{"compound": "B2 ScCd", "space_group": "Pm-3m", "system": "r2SCAN structure", "method": "PBEsol + Boltzmann transport with a constant mean free path", "remark": "the same calculation in r2SCAN missed its lab check", "normal Hall coefficient at 295 K (low field, negative for n-type conduction) [×10⁻¹⁰ m³/C]": 1.36}
{"compound": "gaseous Nb(NMe2)", "system": "name: (dimethylamido)niobium", "method": "ωB97M-V without VV10//ωB97X-D3(BJ)", "permanent dipole moment [D]": 0.01}
{"compound": "the reaction chain-C6* → 2 CCC* on Ru(0001)", "system": "chain-C6: a chain of bare carbon atoms", "method": "r²SCAN+rVV10//rev-vdW-DF2", "remark": "not checked against measurements", "reaction energy with each species adsorbed separately [eV]": -0.49}
{"compound": "hydroxylated α-Al2O3(0001), with 15.3 bridging OH per nm²", "system": "O atom (in Cl3HMoO; bonded to H and Mo; accepting an H bond from O) of the adsorbed product of the step O-MoCl4* + H2O → O-MoCl3(OH)* + HCl (earlier: MoCl5 binds at O-H and loses Cl as HCl), coverage 0.73 per nm²", "method": "PBEsol ΔSCF on r²SCAN+rVV10 geometries", "remark": "its lab check passed, but had no case like this; the product may have lower forms", "O 1s binding energy (referenced to the vacuum level of the adsorbate-free surface, calibrated to one measured line) [eV]": 535.72, "O 1s chemical shift referenced to the substrate's own O 1s line [eV]": 1.38}
{"compound": "wurtzite Al0.67Sc0.33N with Ga on 8.33% of the cation sites", "system": "(0001) film at +2% biaxial strain, one quasi-random Al28Sc16Ga4N48 cell, uniform polarization reversal through the layered hexagonal structure", "method": "HSE06 on r²SCAN+rVV10 geometries", "calculated band gap (at the transition state) [eV]": 2.67}
{"compound": "ZnTe", "system": "RTA solution of the Boltzmann transport equation at 300 K", "method": "r²SCAN + Boltzmann transport (3- and 4-phonon and isotope scattering)", "phonon frequency at 10% thermal conductivity accumulation [THz]": 0.52, "phonon frequency at 50% thermal conductivity accumulation [THz]": 1.0, "phonon frequency at 90% thermal conductivity accumulation [THz]": 2.4}
{"compound": "wurtzite Al0.67Sc0.33N with La on 16.7% of the cation sites", "system": "(0001) film at +1% biaxial strain, one quasi-random Al24Sc16La8N48 cell, uniform polarization reversal through the layered hexagonal structure", "method": "HSE06 on r²SCAN+rVV10 geometries", "calculated band gap (at the transition state) [eV]": 2.06}
{"compound": "monoclinic Ga2O3", "system": "N incorporated on the O sublattice paired with interstitial H, charge +1, spin 1/2, on the O site with 3 Ga at a mean 1.87 Å, about C1 symmetry, nucleus: Ga with 5 O at 1.95 to 2.11 Å and 1 N at 1.96 Å, 1.96 Å from the atom with the most spin", "method": "r²SCAN on HSE06 geometries", "remark": "this charge is never the stable one; the isotropic part lacks core polarization; in a test radical the isotropic part was over 25% off the all-electron value", "A_iso(⁶⁹Ga) [MHz]": -111, "dipolar hyperfine coupling T(⁶⁹Ga) (A∥ = A_iso + 2T) [MHz]": 1.99}